First-principles data

With scalar-relativistic LDA, we obtain for an isolated pair of neutral Y and Hf atoms (lowest electronic state found, relative to the separate atoms) (remark: not checked against measurements; lacks spin-orbit coupling, which matters here) an interaction energy (1.8 Å apart) of 3.216 eV, an interaction energy (2 Å apart) of -0.723 eV, an interaction energy (2.2 Å apart) of -2.221 eV and an interaction energy (2.4 Å apart) of -2.540 eV.